Computed values

[ωB97M-V//ωB97X-D3(BJ)] F⁻ production by DEA to gas-phase CF₃CH₂I with CH₂ICF₂ as the neutral fragment, parent molecule: 1,1,1-trifluoro-2-iodoethane (remark: not checked against measurements): thermochemical threshold at 0 K = 1.89 eV
[CCSD(T)//ωB97X-D3(BJ)] gas-phase electron-impact dissociative ionization e + TiH₂F₂ → TiHF₂⁺ + H + 2e (remark: not checked against measurements): thermochemical threshold at 0 K = 11.40 eV
[PBE0-D3(BJ)//ωB97X-D3(BJ)] the gas-phase ion-pair formation e⁻ + InH2(tBu) → InH(tBu)⁺ + H⁻ + e⁻ (remark: not checked against measurements): thermochemical threshold at 0 K = 8.21 eV
[r2SCAN-D4//ωB97X-D3(BJ)] gas-phase dissociative ionization e⁻ + tBuCl → CH3CClCH3 + CH3⁺ + 2 e⁻, parent molecule: tert-butyl chloride: thermochemical threshold at 0 K = 13.40 eV